DFT results

trigonal In2Ga2P3As in P3m1 | hybrid DFT (HSE06) | average volume per atom 23.7 Å³/atom
hexagonal Rh2Co3 in P-6m2, ruthenium-on-rhodium substitution (Ru_Rh) (next to 6 Co and 6 Rh), 25% Ru | DFT (LDA) | electronic density of states near the Fermi level (within about 0.4 eV) 1.269 states/eV per atom | spin polarization near the Fermi level -6.29 % | net spin magnetic moment per cell 8.618 μB | maximum site-projected spin moment 1.602 μB
Ti3Ni in Cmcm | vdW-DF2 (remark: doubtful: it includes the strain energy of another functional's geometry) | enthalpy of formation -0.15 eV atom⁻¹
tetragonal Sr2H2BrI in P4mm, selenium-on-iodine substitution (Se_I), 1 in 8 | DFT (r2SCAN) | calculated largest eigenvalue gap in the neighborhood of the Fermi level 3.195 eV | calculated highest occupied to lowest unoccupied eigenvalue gap 0.848 eV
Ru10SiGe in C2/m | DFT-PBEsol | enthalpy of formation 0.02 eV atom⁻¹
triclinic RaGa2SiSe6 in P1, neutral selenium vacancy (V_Se) (site 3 of 6), 30-atom cell | hybrid DFT (HSE06) | mean outward relaxation of the nearest neighbours around the defect -0.387 Å | max. displacement of host atoms 0.584 Å
tetragonal TaPd2Cu in P4/mmm | rev-vdW-DF2 | electronic density of states near the Fermi level (within about 0.2 eV) 0.586 states/eV per atom | mean Fermi speed 4.597 10⁵ m/s
orthorhombic Cr5MnRh6 in Cmmm, vanadium-on-chromium substitution (site 3 of 3), 1 in 15 | DFT-PBEsol (remark: not the ground state; doubtful) | electronic density of states near the Fermi level (within about 0.4 eV) 1.042 states/eV per atom | spin polarization near the Fermi level 15.32 % | net spin magnetic moment per cell 2.38 μB | maximum site-projected spin moment 2.586 μB
ZrAu2Al2 in P4/nmm, (100) surface, 8.1 Å film | DFT (r2SCAN) | workfunction 4.56 eV
tetragonal WO3 in P4/ncc, cobalt-on-tungsten substitution (Co_W), 1 in 8 | PBE0 | calculated largest eigenvalue gap in the neighborhood of the Fermi level 2.323 eV | calculated highest occupied to lowest unoccupied eigenvalue gap 2.323 eV | net spin magnetic moment per cell 3 μB | maximum site-projected spin moment 0.895 μB [measured: undoped WO3 (P21/c): band gap = 2.76 eV]
monoclinic Zn3CdHg2O6 in Cm | DFT (r2SCAN) | enthalpy of formation -1.08 eV atom⁻¹
hexagonal Zr6MnIn2 in P-62m, neutral zirconium vacancy (V_Zr) (14-fold site), 27-atom cell | hybrid DFT (HSE06) | electronic density of states near the Fermi level (within about 0.4 eV) 0.728 states/eV per atom
tetragonal MgCo2Sn in P4/mmm, indium-on-tin substitution (In_Sn), 1 in 8 | DFT (r2SCAN) | electronic density of states near the Fermi level (within about 0.4 eV) 0.852 states/eV per atom | spin polarization near the Fermi level -43.12 % | net spin magnetic moment per cell 12.22 μB | maximum site-projected spin moment 0.984 μB
(100) orthorhombic Co2Cu5 surface in Immm, 3.7 Å film | PET-OMat-S (machine-learned potential) | surface formation energy 1.88 J/m2
tetragonal Ti2CrCo in P4/mmm | DFT-PBEsol | bulk modulus B 189 GPa
(010) orthorhombic Sc5As4Se surface in Immm, 8.1 Å film | r2SCAN+SOC (remark: doubtful: it includes the strain energy of another functional's geometry) | surface formation energy 0.71 J/m2